At the PBEsol level, Mg2CdZnO4 in #6 (+1.6% equibiaxial strain in (001)) (remark: without LO-TO splitting) shows a highest Γ-point phonon frequency of 565 cm-1.